bare TiN(100) slab, reaction Mo(CO)6 → Mo(CO)5* + CO* at a full inhibitor layer of 1-hexyne (bound by BuCCH → C6H9* + ½ H2; 5.6 per nm²), simulation cell cross-section 1.78 nm²; optB88-vdW//r2SCAN+rVV10 (remark: not checked against measurements; from a constrained structure, not a true saddle; its electronic state is in doubt; the inhibitors move aside, over an unknown barrier); activation barrier (from the adsorbed state): 4.27 eV
aminated m-HfO2(001) with 3.8 bridging NH2/nm² and 3.8 bridging OH/nm², reaction N-H* + MoCl5 → N-MoCl4* + HCl, simulation cell cross-section 1.06 nm²; rev-vdW-DF2//r2SCAN+rVV10 (remark: r2SCAN+rVV10 missed its lab check on barriers; other bonds change too; the adsorbed molecule has a nearly broken bond; the slab has a lower form); activation barrier (from the adsorbed state): 0.91 eV